Computed values

Formula & Case & Theory & Remark & Stable charge with the Fermi level at the VBM of β-Ga2O3 [e] & Stable charge with the Fermi level at the CBM of β-Ga2O3 [e] \\
\hline
an O vacancy near the interface of amorphous SiO2 on β-Ga2O3(-201) & 3.0 Å into the β-Ga2O3 from interface 2, at a site bonded to 4 Ga & TASK & one site in one model; shallow levels aren't counted; includes a wider rearrangement of the stack & 2 & -1 \\